Simulation summary

We ran DFT-r2SCAN on CaGe(PO4)2 in C2/c and found that its mass per unit volume is 3.63 g/cm3, its E<sub>compound</sub> − E<sub>competing</sub> phases is -6 meV per atom and its crystal binding energy relative to isolated atoms is 5.46 eV per atom.
We ran DFT-r2SCAN on ZnAg<sub>6</sub>Mg<sub>3</sub> in P2<sub>1</sub>/m, no. 11 and found that its mass per unit volume is 7.53 g/cm3, its E<sub>compound</sub> − E<sub>competing</sub> phases is 15 meV per atom, its crystal binding energy relative to isolated atoms is 2.52 eV per atom and its density of states at the Fermi level is 0.27 per eV per atom.